ferroelectric LiTaO3 (space group R3c), H on O's site by DD-RSH-CAM (remark: this method missed its lab check on levels) → spectral width of the emission at T = 300 K (h⁺ capture, initial q = 0) 0.78 eV